At the HSE03 level, an atomically thin sheet of GaInTe2 (remark: doubtful: it includes the strain energy of another functional's geometry) shows a ΔE_mix vs. isostructural 2D GaTe and 2D InTe of 9.335 meV/atom.